Simulation summary

triclinic Fe(CO₃)(SO₄) (P-1, no. 2) | r2SCAN+U+rVV10 | band-gap shift per unit pressure -34.0 meV/GPa | theoretical dE_g/d ln V 0.83 eV | theoretical dE_g^dir/d ln V 0.81 eV | slope of ln(magnetic moment) vs. ln(volume) 0.04 | K 24.3 GPa